Calculated properties

1. ordered SnSe1.5S0.5 (Fmm2): PET-OMAD-S (machine-learned potential) (remark: without LO-TO splitting) ω_max(Γ) 335 cm-1